Calculations on Pt on Si's site in β-Si3N4 in P63/m (charge -1, spin 1/2, about C1 symmetry, nucleus: N with 3 Si at 1.74 to 1.78 Å, 3.04 Å from the atom with the most spin) with DD-PBE0 on HSE06 geometries yield an isotropic ¹⁴N hyperfine coupling a of 6.81 MHz, an axial ¹⁴N hyperfine coupling b (A∥ = a + 2b) of 1.77 MHz, a quadrupole coupling eQVzz/h of ¹⁴N of -2.05 MHz and a net spin on the atom (in its Voronoi cell) of 0.037 electrons.